DFT results

F5 In2 Sc1 (C2/c) by r2SCAN => CBM effective mass 0.55 m_e
Cl6 Cs2 Ge1 Mn1 (Fm-3m) by r²SCAN+U+rVV10 => CBM effective mass 0.50 m_e